MgBe4Te5 (#82) / HSEsol / ΔEf: -0.57 eV atom⁻¹
Cu5(AsO4)3 (#15), temperature: 300 / Boltzmann equation in r²SCAN+U / mode-averaged phonon linewidth normalized by frequency at 300 K in r2SCAN with a Hubbard U correction: 3.2 % / proportion of κ_lat carried by intermode tunnelling at 300 K calculated with r2SCAN+U: 30 %
HgBe3I4Br4 (#9) / r²SCAN / ρ: 2.04 g/cm3 / decomposition energy (negative if stable): 32 meV per atom / E_coh: 2.66 eV atom⁻¹
LiTaIrIn (#216), carriers: holes / PBEsol, with HSE06's band energies / hole mobility along the highest-mobility axis (full matrix elements): 86 cm2/V·s / μ(m*_DOS/m0)^(3/2) for holes: 250 cm2/V·s / momentum relaxation time τm for holes: 36 fs / p-type Seebeck coefficient magnitude predicted by that model for 10¹⁸ carriers/cm³: 570 μV K⁻¹ / acoustic-phonon contribution to the hole resistivity, to the nearest 5%: 10 % / hole DOS effective mass from the HSE06 band structure: 2.06 m₀